Computed values

Task: estimate the DFT-r2SCAN result for a periodically ordered alloy containing 1 Ge_W per 16 W lattice sites in W [No. 229] (uncharged W15Ge ordered cell, symmetry Pm-3m, pulled along [100] under uniaxial stress).
Answer: strain energy (at 1% tensile strain) 1.8 meV/atom, strain energy (at 2.5% tensile strain) 11.1 meV/atom, strain energy (at 5% tensile strain) 41.1 meV/atom, strain energy (at 7.5% tensile strain) 85.2 meV/atom, strain energy (at 10% tensile strain) 137.9 meV/atom and strain energy (at 12.5% tensile strain) 194.2 meV/atom

Q: What does DFT-r2SCAN give for Al2Pt [No. 225] (fluorite structure, uniaxial compression along [100], other stress components relaxed) (remark: past the first instability in r2SCAN)?
A: The strain energy (at 12% compressive strain) is 114.2 meV/atom, the strain energy (at 14% compressive strain) is 166.9 meV/atom, the strain energy (at 16% compressive strain) is 233.8 meV/atom, the strain energy (at 18% compressive strain) is 316.3 meV/atom, the strain energy (at 20% compressive strain) is 417.6 meV/atom and the strain energy (at 22% compressive strain) is 541.5 meV/atom.

Q: What does DFT-r2SCAN give for CoAl [Pm-3m] (in tension along [211], other stresses relaxed) (remark: run without spin, though a magnetic state lies lower at the highest stress)?
A: The strain energy (at 15% tensile strain) is 171.8 meV/atom, the strain energy (at 17.5% tensile strain) is 216.3 meV/atom, the strain energy (at 20% tensile strain) is 260.9 meV/atom and the strain energy (at 22.5% tensile strain) is 304.1 meV/atom.

Task: estimate the DFT-PBEsol result for Co [P63/mmc] (in uniaxial strain normal to (11-20), lateral lattice held) (remark: past the first instability in PBEsol).
Answer: strain energy (at 12% tensile strain) 129.3 meV/atom, strain energy (at 15% tensile strain) 182.1 meV/atom, strain energy (at 18% tensile strain) 238.0 meV/atom, strain energy (at 21% tensile strain) 296.2 meV/atom, strain energy (at 24% tensile strain) 356.3 meV/atom and strain energy (at 27% tensile strain) 418.0 meV/atom